Simulation summary

crystal	space group	lab value	method	bulk modulus [GPa]
orthorhombic BiIr4As3	Imm2	-	r²SCAN	185
HgB2O3F2	Cmc21	-	r²SCAN+rVV10	28
monoclinic BiRbO2	C2/c	-	r²SCAN+rVV10	32
tetragonal Ru2YAs2	I4/mmm	-	r²SCAN	147
monoclinic PdNiF4	P21/c	-	r²SCAN	128
hcp osmium	-	bulk modulus 373 GPa (polycrystal, 298 K)	GGA-PBE	400
monoclinic lithium metagermanate	C2/c	-	r²SCAN	138
RhPdZn2	Fm-3m	-	r²SCAN	181